Simulation summary

K1 Re2 S6 (space group Fd-3m), pressurized to 8 GPa by GGA-PBE → atomic volume 21.8 Å3/atom